| formula | space group | case | theory | remark | result |
|---|---|---|---|---|---|
| amorphous ternary oxide containing gallium and zinc in a mole ratio of 1 to 5 | - | Zn atom (bonded to 5 O; 4.00 Å from the defect) at interstitial H (charge -1; as a hydroxyl; nearest metals Ga at 2.4 Å, Zn at 2.5 Å, Zn at 2.5 Å, Zn at 2.6 Å and Zn at 3.0 Å) | r2SCAN meta-GGA | not checked against measurements; a learned potential made the glass; it may ionize in a larger cell; metals trap two of the electrons, and in HSE06 such forms are almost never as stable as charge +1; includes a lasting rearrangement of the glass; without the cell's charged background, about 0.2 eV higher per unit of positive charge; with the core hole its sign may differ | initial-state chemical shift of the Zn 1s binding energy from its mean in the defect-free film -0.11 eV; initial-state Zn 1s core-level binding energy shift relative to the same atom in the defect-free structure 0.14 eV |
| low-density amorphous InGaZnO4 (5.24 g/cm³) | - | Ga atom (with a share of the trapped electrons; neighbours O at 1.89, 1.97 and 2.03 Å; nearest metal Zn at 2.46 Å; 2.71 Å from the defect) at interstitial H (charge -1; as a hydroxyl; nearest metals In at 2.6 Å, In at 2.6 Å, Ga at 2.7 Å, Ga at 2.8 Å and In at 2.8 Å) | LAK on r2SCAN geometries | such values missed their lab check; a learned potential made the glass; metals trap two of the electrons, and in HSE06 such forms are almost never as stable as charge +1 | C_Q(⁷¹Ga) -32.3 MHz; EFG asymmetry parameter η 0.43 |
| LuNiGa intermetallic | Pnma | r²SCAN geometry, b < a < c setting | LAK | - | specific Sharvin conductance, (111) plane 0.557 ×10¹⁵ S/m² |
| reaction Ru(PF3)4* → Ru(PF3)3* + PF3* on Ru/Si-terminated CsCl-type RuSi(110) | - | - | harmonic transition-state theory on rev-vdW-DF2 | this method missed its lab check on barriers; the saddle has no imaginary mode on a rigid slab | decadic logarithm of the forward rate coefficient in s⁻¹ at 200 °C 12.3; decadic logarithm of the forward rate coefficient in s⁻¹ at 300 °C 12.3; decadic logarithm of the forward rate coefficient in s⁻¹ at 400 °C 12.3; log₁₀(k_−1/s⁻¹), reverse step, per site with θ = 1 for each reacting adsorbate, T = 300 °C -2.5 |
| monoclinic hafnia | - | titanium-nitrogen pair (Ti_Hf–N_i), charge -1, at a 3-fold site of O, C1 symmetry, local vibrational mode: the only one, mainly a stretch of O-N | HSE06 at r2SCAN's lattice | its lab check passed, but had no case like this; the structure may be metastable in r2SCAN | mode frequency (harmonic) 1007 cm⁻¹ |
| first transition state for hydrolysis of the Si-O bond of the SiO2 cluster model Si(OSiH3)2F-OSiH3 in aqueous solution | - | 3 further explicit waters, in pure water, associative path; at this point: Si-O forms | ωB97M-V/SMD//B3LYP-D4 | - | Si-O Wiberg bond order (bond to the leaving group) 0.71; IAO net charge q(Si) of the central atom 1.95 e; IAO partial charge of the leaving oxygen atom -1.00 e; WBI(Si–O, forming) 0.19 |
| amorphous SiO2 film surface with an areal OH density of 4.1/nm² | - | reaction [CH3O3S]* + Ru(EtCp)2 → EtCp* + [CH3O3S]Ru(EtCp) (Ru(EtCp)2 = bis(ethylcyclopentadienyl)ruthenium) at a full inhibitor layer of methanesulfonic acid (bound by MeSO3H + OH* → CH3SO3* + H2O; 3.4 per nm²), surface cell area 1.45 nm² | rev-vdW-DF2//r2SCAN+rVV10 | not checked against measurements; one patch of a glass that a learned potential made; the slab has a lower form | reaction energy to the adsorbed products, relative to the separated reactants 2.04 eV; ΔE_rxn (separated reactants → separated products) 2.68 eV |
| HfO2:B (6.25 cat%) in the monoclinic P21/c phase with compensating V_O on 1.56% of sites | - | stress-free, Hf30B2O63 SQS supercell, one configuration | HSE06 on r2SCAN+rVV10 geometries | not checked against measurements | top of the occupied states relative to that of the polar Pca2_1 phase, anion-aligned -0.08 eV; conduction-band offset relative to the polar Pca21 phase (anion-aligned) -0.01 eV |